First-principles data

formula  space group  case  method  remark  formation enthalpy [eV per atom]
HgMgI4  P21/m, No. 11  sheet, layer count 1  PET-OMAD-S+D3(BJ) (machine-learned potential)  -  -0.8
GaTeCl  Pnnm  -  PET-OMat-S+D3(BJ) (machine-learned potential)  -  -0.8
Sb2SeTe2  R3m  -  r2SCAN+D3(BJ)  doubtful: it includes the strain energy of another functional's geometry  -0.2
Pb4TeSe3  Pm-3m, No. 221  -  PET-OMAD-S (machine-learned potential)  -  -0.5
Na4TeO5  P-1  -  GGA-PBE  -  -1.5
Li2BaMgP2O8  P-3  -  GGA-PBE  doubtful: it includes the strain energy of another functional's geometry  -2.6
NbLiF3  R-3c, No. 167  -  GGA-PBEsol  -  -2.1
Si2AsP  -  sheet  PBE+D3(BJ)  doubtful: it includes the strain energy of another functional's geometry  0.0